Calculated properties

formula; symmetry; case; method; remark; net moment [μB/atom]; observed
CoNi4Cu3(11-20); P3m1, #156; 3.7 Å film; r²SCAN; -; 0.7; -
hexagonal Gd2O2S(11-20); -; 3.8 Å film; HSE06; -; 2.8; -
RhCo3; P4/mmm, #123; -; LDA; -; 1.2; -
double hexagonal close-packed FeH; -; -; r²SCAN; -; 1.3; FeH (ε' (double hcp), P63/mmc): saturation moment per atom 1.1 μB (0 K, approximate, x about 1)
Hf2VSnSe8; P2/m, #10; -; r2SCAN+rVV10; not the ground state; 0.1; -
SrVZnF6(11-20); P312, #149; 5.4 Å film; r²SCAN; -; 0.3; -
RuIr2Co2; -; (0001) film, about 10 Å thick (on the ordered crystal's own axes), with Rh for the outermost Ir; BEEF-vdW; -; 0.9; -
Fe3Al2(100); Fdd2, #43; 6.4 Å film; HSE06; doubtful: the cells may differ in a second way, such as a distortion that only some of them made, so their differences needn't come from the stated change; 1.7; -
MgVCo2(110); P4/mmm, #123; 4.0 Å film; r²SCAN; doubtful; 0.3; -
NaLiMnI2Br2; C2, #5; -; r²SCAN; -; 0.7; -
GdNbO4; P2/c; -; GGA-PBEsol; -; 1.2; -
Co2Pt2Ni3; C2/m, #12; -; GGA-PBEsol; -; 0.9; -
CoPt6Ni5(010); Cmmm, #65; 11.4 Å film; GGA-PBEsol; -; 0.6; -
BaMoF6; R-3m, #166; -; r2SCAN+D3(BJ)-ATM; -; 0.2; -
Ir2CoZn; -; (100)-oriented film, about 9 Å thick, with Fe for the outermost Co; GGA-PBEsol; doubtful; 0.3; -
IrGa2O6; -; (010) film, about 10 Å thick (on the ordered crystal's own axes), with S for the outermost O; r²SCAN; -; 0.1; -
Co2PtNi3Al6(100); P2/m, #10; 6.1 Å film; GGA-PBEsol; -; 0.0; -
CoCu2Al2; I4mm; (110) surface, 6.3 Å film; r2SCAN+rVV10; -; 0.3; -
Co3Pt5; P4/mmm, #123; -; HSEsol; doubtful: the cells may be in different spin or electronic states, so their differences needn't come from the stated change; 1.0; -
Pr2BiO2; I4/mmm, #139; -; r²SCAN; -; 0.8; -
Co3Ni2O8; C2/m; (100) surface, 4.4 Å film; r²SCAN; -; 0.5; -
Ti4RuCoCu2; P4mm, #99; -; GGA-PBEsol; -; 0.1; -
PdNi5; P-6m2, #187; -; r²SCAN; -; 0.7; -
Tl4Cr2F2ICl5; C2/m, #12; -; r²SCAN; -; 0.6; -
NiRhCo8Pt; Cm, #8; -; HSE06; doubtful: the run may have ended in a false, metastable or unconverged electronic or spin state; 1.7; -
CoPt4; R-3m, #166; -; r²SCAN; -; 0.6; -
RbLiRhF6; P312; -; HLE16; -; 0.1; -
PtNi5; P4/mmm; (110) surface, 3.6 Å film; GGA-PBEsol; -; 0.7; -
Ni5Al; Pmmn, #59; -; TM; -; 0.3; -
EuCuGa3(100); I4mm, #107; 8.4 Å film; HSE06; not the ground state; 1.5; -
CuAgCr2Sn2Se8; Imm2, #44; -; GAM; -; 0.4; -
NdCo2As2; I4/mmm, #139; -; r²SCAN; -; 1.0; -